DFT results

Compound  System  Method  Remark  BE(Zr 3d5/2) relative to E_vac of the surface prior to adsorption (single-line experimental calibration) [eV]
hydroxylated monoclinic ZrO2 (-111) facet with 4.5 μ-OH groups per nm²  surface Zr atom (bonded to 6 O, and to O of the adsorbate; 1.7 Å below the adsorbate-free surface's top heavy atom) beside intact adsorbed EtOH, at a coverage of 0.75/nm²  HSE06 ΔSCF on r2SCAN+rVV10 geometries  its lab check passed, but had no case like this; its calibration, in a metal, may not carry over; a bond of the surface opens; less sure for a transition metal in a compound  186.18